Computed values

## MoSi2-type Ti2Pd (I4/mmm)
RPBE + Boltzmann transport with electron-phonon scattering results
remark: the same calculation in r2SCAN missed its lab check
phonon-limited electrical resistivity along a at 295 K: 15.2 μΩ cm
electron-phonon resistivity at 295 K along [001]: 20.0 μΩ cm
phonon-limited electrical resistivity at 295 K from the direction-averaged conductivity: 16.5 μΩ cm
carrier mean free path of the electrons at 295 K, as the ρλ product over the electron-phonon resistivity: 6.95 nm

## Ta₃B₂ (P4/mbm)
r2SCAN + SOC + Boltzmann transport results
remark: the same calculation in r2SCAN missed its lab check
phonon-limited electrical resistivity along a at 295 K: 12.0 μΩ cm
electron-phonon resistivity at 295 K along [001]: 6.81 μΩ cm
phonon-limited electrical resistivity at 295 K, averaged over directions: 9.57 μΩ cm

## NiAs-type PtSb (P6₃/mmc)
RPBE + Boltzmann transport with electron-phonon scattering results
remark: the same calculation in r2SCAN missed its lab check
phonon-limited electrical resistivity along a at 295 K: 17.2 μΩ cm
electron-phonon resistivity at 295 K along [001]: 22.2 μΩ cm
phonon-limited electrical resistivity at 295 K from the direction-averaged conductivity: 18.6 μΩ cm
carrier mean free path of the electrons at 295 K, as the ρλ product over the electron-phonon resistivity: 5.61 nm

## D022 TaPd3 (I4/mmm)
RPBE + Boltzmann transport results
remark: the same calculation in r2SCAN missed its lab check
phonon-limited electrical resistivity along a at 295 K: 9.69 μΩ cm
electron-phonon resistivity at 295 K along [001]: 14.1 μΩ cm
phonon-limited electrical resistivity at 295 K, averaged over directions: 10.8 μΩ cm

## L12 LaTl3 (Pm-3m)
r2SCAN + Boltzmann transport with electron-phonon scattering results
remark: this method missed its lab check
intrinsic (phonon-limited) resistivity ρ at 295 K: 22.1 μΩ cm
carrier mean free path of the electrons at 295 K, as the ρλ product over the electron-phonon resistivity: 5.97 nm

## SrPd₅ (P6/mmm)
r2SCAN + SOC + Boltzmann transport results
remark: the same calculation in r2SCAN missed its lab check
phonon-limited electrical resistivity along a at 295 K: 23.8 μΩ cm
electron-phonon resistivity at 295 K along [001]: 17.8 μΩ cm
phonon-limited electrical resistivity at 295 K, averaged over directions: 21.4 μΩ cm

## BaPt (P6₃/mmc)
r2SCAN + Boltzmann transport with electron-phonon scattering results
remark: this method missed its lab check; may not be converged
phonon-limited electrical resistivity along a at 295 K: 28.5 μΩ cm
electron-phonon resistivity at 295 K along [001]: 26.3 μΩ cm
phonon-limited electrical resistivity at 295 K from the direction-averaged conductivity: 27.7 μΩ cm
carrier mean free path of the electrons at 295 K, as the ρλ product over the electron-phonon resistivity: 18.0 nm

## K (Cmcm), axes a < b < c
RPBE + Boltzmann transport with electron-phonon scattering results
remark: in the main functional it relaxed into a higher symmetry
phonon-limited electrical resistivity along a at 295 K: 6.78 μΩ cm
phonon-limited electrical resistivity along b at 295 K: 6.78 μΩ cm
electron-phonon resistivity at 295 K along [001]: 6.82 μΩ cm
phonon-limited electrical resistivity at 295 K from the direction-averaged conductivity: 6.80 μΩ cm
carrier mean free path of the electrons at 295 K, as the ρλ product over the electron-phonon resistivity: 34.9 nm

## rock-salt SnP
RPBE + Boltzmann transport results
remark: the same calculation in r2SCAN missed its lab check
intrinsic (phonon-limited) resistivity ρ at 295 K: 10.8 μΩ cm
intrinsic (phonon-limited) resistivity ρ at 373 K: 13.9 μΩ cm
intrinsic (phonon-limited) resistivity ρ at 673 K: 25.5 μΩ cm

## ZrCu₂Cd (Fm3̄m)
r2SCAN + Boltzmann transport with electron-phonon scattering results
remark: this method missed its lab check
intrinsic (phonon-limited) resistivity ρ at 295 K: 16.2 μΩ cm
carrier mean free path of the electrons at 295 K, as the ρλ product over the electron-phonon resistivity: 9.75 nm

## AuIn2 (Fm-3m)
PBEsol + Boltzmann transport results
remark: the same calculation in r2SCAN missed its lab check
intrinsic (phonon-limited) resistivity ρ at 295 K: 7.58 μΩ cm
intrinsic (phonon-limited) resistivity ρ at 373 K: 9.63 μΩ cm
intrinsic (phonon-limited) resistivity ρ at 673 K: 17.3 μΩ cm

## Li₂PdIn (F4̄3m)
PBEsol + Boltzmann transport results
remark: the same calculation in r2SCAN missed its lab check
intrinsic (phonon-limited) resistivity ρ at 295 K: 8.05 μΩ cm
intrinsic (phonon-limited) resistivity ρ at 373 K: 10.4 μΩ cm
intrinsic (phonon-limited) resistivity ρ at 673 K: 19.2 μΩ cm

## Heusler LiRhGa₂
RPBE + Boltzmann transport results
remark: the same calculation in r2SCAN missed its lab check
intrinsic (phonon-limited) resistivity ρ at 295 K: 21.4 μΩ cm
intrinsic (phonon-limited) resistivity ρ at 373 K: 27.2 μΩ cm
intrinsic (phonon-limited) resistivity ρ at 673 K: 48.5 μΩ cm

## antifluorite Ir₂P
r2SCAN + Boltzmann transport with electron-phonon scattering results
remark: this method missed its lab check; the lattice has imaginary phonons at 295 K in one or more functionals
intrinsic (phonon-limited) resistivity ρ at 295 K: 3.78 μΩ cm
carrier mean free path of the electrons at 295 K, as the ρλ product over the electron-phonon resistivity: 24.3 nm

## Heusler Cu₂ZrIn
RPBE + Boltzmann transport with electron-phonon scattering results
remark: the same calculation in r2SCAN missed its lab check
intrinsic (phonon-limited) resistivity ρ at 295 K: 16.8 μΩ cm
carrier mean free path of the electrons at 295 K, as the ρλ product over the electron-phonon resistivity: 8.00 nm

## breithauptite (NiSb) (P63/mmc)
r2SCAN + Boltzmann transport results
remark: this method missed its lab check
phonon-limited electrical resistivity along a at 295 K: 7.63 μΩ cm
electron-phonon resistivity at 295 K along [001]: 9.87 μΩ cm
phonon-limited electrical resistivity at 295 K, averaged over directions: 8.25 μΩ cm